With DFT-r2SCAN, we obtain for trigonal Be12Sn2O15 in No. 156 a bulk modulus of 189 GPa. Calculations on the (0001) facet of trigonal Mg3Al4N6 in No. 164 with DFT-r2SCAN yield an ionization potential of 2.56 eV.